Simulation summary

Formula  Symmetry  Method  Formation energy [eV atom⁻¹]
KZnP  P6̄m2  r2SCAN+rVV10  -0.57
SmOs₂Si₂  I4/mmm  DFT (r2SCAN)  -0.78
La2MgAu3Sn4  P-4m2  DFT (r2SCAN)  -0.66
YMg₂ZnSn₂  Pmc2₁  DFT (r2SCAN)  -0.35